Formula; Symmetry; Functional; Remark; Result
Fe₃PtNi₂; Cmmm, #65; EAM (force field); -; "Hill-averaged shear modulus GH 45.26 GPa; Young's modulus (Voigt–Reuss–Hill average) 124.0 GPa; Voigt-Reuss-Hill Poisson ratio ν_VRH 0.370; aggregate compressional wave velocity VP 4.370 km/s; polycrystalline shear wave velocity 1.983 km/s; elastic Debye temperature θD 294.5 K"
WMoCrC₃; Amm2, #38; SevenNet-l3i5 (machine-learned potential); -; "Hill-averaged shear modulus GH 117.7 GPa; Young's modulus (Voigt–Reuss–Hill average) 319.7 GPa; Voigt-Reuss-Hill Poisson ratio ν_VRH 0.358; aggregate compressional wave velocity VP 7.197 km/s; polycrystalline shear wave velocity 3.381 km/s; elastic Debye temperature θD 527.8 K"
NbCoSi; P-62m, #189; MACE-MPA-0 (machine-learned potential); -; "Hill-averaged shear modulus GH 106.8 GPa; Young's modulus (Voigt–Reuss–Hill average) 275.6 GPa; c11 316.7 GPa; c12 142.9 GPa; c13 185.5 GPa; c33 325.3 GPa"
Ca3PClIBr; Pmmm; WC; -; "Hill-averaged shear modulus GH 24.46 GPa; Young's modulus (Voigt–Reuss–Hill average) 60.57 GPa; Voigt-Reuss-Hill Poisson ratio ν_VRH 0.238; aggregate compressional wave velocity VP 4.687 km/s; polycrystalline shear wave velocity 2.747 km/s; elastic Debye temperature θD 295.8 K"
Ga2Te5; C2/m; PET-OMAD-S+D3(BJ) (machine-learned potential); -; "Hill-averaged shear modulus GH 20.93 GPa; Young's modulus (Voigt–Reuss–Hill average) 52.19 GPa; maximum zone-centre vibrational frequency of the computational cell 241.3 cm-1; Voigt-Reuss-Hill Poisson ratio ν_VRH 0.247"
Rh4Ni2In2BC; I4/mmm; HSE03; -; "Hill-averaged shear modulus GH 60.58 GPa; Young's modulus (Voigt–Reuss–Hill average) 166.1 GPa; maximum zone-centre vibrational frequency of the computational cell 713.4 cm-1; mixing enthalpy with respect to P4/mmm Rh₂NiInB and P4/mmm Rh₂NiInC -0.308 meV atom⁻¹; Voigt-Reuss-Hill Poisson ratio ν_VRH 0.371; aggregate compressional wave velocity VP 5.419 km/s"
Na2GaAlO4; I-4; MACE-MPA-0 (machine-learned potential); -; "Hill-averaged shear modulus GH 35.73 GPa; Young's modulus (Voigt–Reuss–Hill average) 92.24 GPa; c11 139.6 GPa; c12 41.71 GPa; c13 63.37 GPa; c33 72.93 GPa"
HfRh3In2; Cmmm; MACE-MPA-0 (machine-learned potential); doubtful: it relaxed to a cell whose proportions differ from the given one's by over 8%; "Hill-averaged shear modulus GH 34.44 GPa; Young's modulus (Voigt–Reuss–Hill average) 95.02 GPa; maximum zone-centre vibrational frequency of the computational cell 180.4 cm-1; Voigt-Reuss-Hill Poisson ratio ν_VRH 0.380; aggregate compressional wave velocity VP 3.904 km/s; polycrystalline shear wave velocity 1.719 km/s"
Lu₃NbO₇; Cmcm, #63; SevenNet-0 (machine-learned potential); -; "Hill-averaged shear modulus GH 50.74 GPa; Young's modulus (Voigt–Reuss–Hill average) 136.4 GPa; maximum zone-centre vibrational frequency of the computational cell 872.9 cm-1; Voigt-Reuss-Hill Poisson ratio ν_VRH 0.344; aggregate compressional wave velocity VP 4.956 km/s; polycrystalline shear wave velocity 2.414 km/s"
Ba₂TeH₂; I4/mmm, #139; PET-MAD-S 1.6+D3(BJ) (machine-learned potential); -; "Hill-averaged shear modulus GH 22.33 GPa; Young's modulus (Voigt–Reuss–Hill average) 54.95 GPa; Voigt-Reuss-Hill Poisson ratio ν_VRH 0.230; aggregate compressional wave velocity VP 3.531 km/s; polycrystalline shear wave velocity 2.090 km/s; elastic Debye temperature θD 231.9 K"
MgY2Rh3; P-3m1; PET-OMat-S (machine-learned potential); -; "Hill-averaged shear modulus GH 39.99 GPa; Young's modulus (Voigt–Reuss–Hill average) 106.6 GPa; c11 161.6 GPa; c12 82.13 GPa; c13 76.63 GPa; c33 164.3 GPa"
GaVO4; C2/m; PET-MAD-S 1.6+D3(BJ) (machine-learned potential); -; "Hill-averaged shear modulus GH 63.02 GPa; Young's modulus (Voigt–Reuss–Hill average) 166.8 GPa; Voigt-Reuss-Hill Poisson ratio ν_VRH 0.323; aggregate compressional wave velocity VP 7.291 km/s; polycrystalline shear wave velocity 3.727 km/s; elastic Debye temperature θD 554.5 K"
Ti2CoIrAs2; P-4m2; r²SCAN; -; "Hill-averaged shear modulus GH 82.50 GPa; Young's modulus (Voigt–Reuss–Hill average) 214.7 GPa; mixing enthalpy with respect to F-43m TiIrAs and F-43m TiCoAs 25.44 meV atom⁻¹; Voigt-Reuss-Hill Poisson ratio ν_VRH 0.301; aggregate compressional wave velocity VP 5.775 km/s; polycrystalline shear wave velocity 3.080 km/s"
BiSb₃S₂Te₄; Pm, #6; PET-OMat-S+D3(BJ) (machine-learned potential); -; "Hill-averaged shear modulus GH 17.98 GPa; Young's modulus (Voigt–Reuss–Hill average) 45.62 GPa; Voigt-Reuss-Hill Poisson ratio ν_VRH 0.269"
Sc₅IrIn₄; P4/mmm, #123; MACE-MPA-0 (machine-learned potential); -; "Hill-averaged shear modulus GH 35.97 GPa; Young's modulus (Voigt–Reuss–Hill average) 92.29 GPa; c11 111.5 GPa; c12 38.12 GPa; c13 62.11 GPa; c33 89.65 GPa"
ordered Al₂Te₀.₅S₂.₅; Imm2, #44; PET-OMat-S (machine-learned potential); -; "Hill-averaged shear modulus GH 19.96 GPa; Young's modulus (Voigt–Reuss–Hill average) 48.76 GPa; maximum zone-centre vibrational frequency of the computational cell 503.8 cm-1; mixing enthalpy with respect to I41md Al₂S₃ and I41md Al₂Te₃ -12.82 meV atom⁻¹; Voigt-Reuss-Hill Poisson ratio ν_VRH 0.222; aggregate compressional wave velocity VP 4.645 km/s"
K₂CuSb; Cmcm, #63; r²SCAN; -; "Hill-averaged shear modulus GH 9.09 GPa; Young's modulus (Voigt–Reuss–Hill average) 23.67 GPa; Voigt-Reuss-Hill Poisson ratio ν_VRH 0.302; aggregate compressional wave velocity VP 3.085 km/s; polycrystalline shear wave velocity 1.643 km/s; elastic Debye temperature θD 171.3 K"
CuHg₂GaTe₄; I-42m, #121; SevenNet-0 (machine-learned potential); -; "Hill-averaged shear modulus GH 11.45 GPa; Young's modulus (Voigt–Reuss–Hill average) 31.38 GPa; c11 49.00 GPa; c12 34.29 GPa; c13 36.69 GPa; c33 52.62 GPa"
Mg2Sc2Co; I4/mmm; PET-OMat-S (machine-learned potential); -; "Hill-averaged shear modulus GH 30.52 GPa; Young's modulus (Voigt–Reuss–Hill average) 76.63 GPa; c11 113.7 GPa; c12 20.78 GPa; c13 38.44 GPa; c33 60.33 GPa"
Sc₃MoN₄; P2/c, #13; PET-OMAD-S (machine-learned potential); -; "Hill-averaged shear modulus GH 168.3 GPa; Young's modulus (Voigt–Reuss–Hill average) 410.4 GPa; Voigt-Reuss-Hill Poisson ratio ν_VRH 0.219; aggregate compressional wave velocity VP 9.112 km/s; polycrystalline shear wave velocity 5.465 km/s; elastic Debye temperature θD 820.4 K"
Ru2PdNi3GeSi2; Amm2; PET-OMat-S (machine-learned potential); -; "Hill-averaged shear modulus GH 75.76 GPa; Young's modulus (Voigt–Reuss–Hill average) 202.4 GPa; maximum zone-centre vibrational frequency of the computational cell 395.4 cm-1; mixing enthalpy with respect to P-62m Pd₃Ni₃GeSi₂ and P-62m Ru₃Ni₃GeSi₂ 14.19 meV atom⁻¹; Voigt-Reuss-Hill Poisson ratio ν_VRH 0.336; aggregate compressional wave velocity VP 5.861 km/s"
AgIn8; I4/mmm; PET-MAD-S 1.6 (machine-learned potential); -; "Hill-averaged shear modulus GH 2.31 GPa; Young's modulus (Voigt–Reuss–Hill average) 6.82 GPa; c11 48.70 GPa; c12 46.21 GPa; c13 40.68 GPa; c33 53.14 GPa"
ZrBr2I2; C2/c; PET-OMat-S+D3(BJ) (machine-learned potential); -; "Hill-averaged shear modulus GH 7.21 GPa; Young's modulus (Voigt–Reuss–Hill average) 17.89 GPa; Voigt-Reuss-Hill Poisson ratio ν_VRH 0.240"
Ni₄AgPdSn₈; C2/m, #12; MACE-MPA-0 (machine-learned potential); -; "Hill-averaged shear modulus GH 34.52 GPa; Young's modulus (Voigt–Reuss–Hill average) 90.70 GPa; maximum zone-centre vibrational frequency of the computational cell 194.6 cm-1; mixing enthalpy with respect to R-3m Ni₂AgSn₄ and R-3m Ni₂PdSn₄ 3.441 meV atom⁻¹; Voigt-Reuss-Hill Poisson ratio ν_VRH 0.314; aggregate compressional wave velocity VP 3.938 km/s"
AgSn2Sb; R-3m; PET-OMat-S (machine-learned potential); -; "Hill-averaged shear modulus GH 16.74 GPa; Young's modulus (Voigt–Reuss–Hill average) 44.52 GPa; c11 68.32 GPa; c12 28.92 GPa; c13 35.53 GPa; c33 55.70 GPa"
In₂AlN₂As; Imm2, #44; SevenNet-0 (machine-learned potential); -; "Hill-averaged shear modulus GH 26.99 GPa; Young's modulus (Voigt–Reuss–Hill average) 72.94 GPa; Voigt-Reuss-Hill Poisson ratio ν_VRH 0.351; Vickers hardness predicted by an empirical model 4.075 GPa; aggregate compressional wave velocity VP 4.594 km/s; polycrystalline shear wave velocity 2.199 km/s"
Hf₄CN₃; P-3m1, #164; MACE-MPA-0 (machine-learned potential); -; "Hill-averaged shear modulus GH 144.0 GPa; Young's modulus (Voigt–Reuss–Hill average) 366.2 GPa; c11 494.9 GPa; c12 186.1 GPa; c13 129.1 GPa; c33 531.6 GPa"
ordered Mg₀.₅Hg₀.₅O; R-3m, #166; MACE-MPA-0+D3(BJ) (machine-learned potential); -; "Hill-averaged shear modulus GH 28.78 GPa; Young's modulus (Voigt–Reuss–Hill average) 78.47 GPa; c11 142.4 GPa; c12 44.83 GPa; c13 48.35 GPa; c33 364.8 GPa"
Al₂S₂Se; C2/m, #12; PET-MAD-S 1.6+D3(BJ) (machine-learned potential); -; "Hill-averaged shear modulus GH 22.31 GPa; Young's modulus (Voigt–Reuss–Hill average) 55.61 GPa; Voigt-Reuss-Hill Poisson ratio ν_VRH 0.247"
AgHg2AlSe4; I-42m; PET-OMat-S (machine-learned potential); -; "Hill-averaged shear modulus GH 15.84 GPa; Young's modulus (Voigt–Reuss–Hill average) 42.61 GPa; c11 59.43 GPa; c12 39.98 GPa; c13 39.38 GPa; c33 55.28 GPa"
Mo3Si4Ge2; C2; MACE-MPA-0 (machine-learned potential); -; "Hill-averaged shear modulus GH 139.0 GPa; Young's modulus (Voigt–Reuss–Hill average) 344.7 GPa; maximum zone-centre vibrational frequency of the computational cell 367.7 cm-1; mixing enthalpy with respect to P6222 MoSi₂ and P6222 MoGe₂ 29.80 meV atom⁻¹; Voigt-Reuss-Hill Poisson ratio ν_VRH 0.240; aggregate compressional wave velocity VP 7.536 km/s"
Co₇Ni₂Cu; P3m1, #156; EAM (force field); -; "Hill-averaged shear modulus GH 67.48 GPa; Young's modulus (Voigt–Reuss–Hill average) 179.3 GPa; c11 270.0 GPa; c12 148.6 GPa; c13 103.7 GPa; c33 316.4 GPa"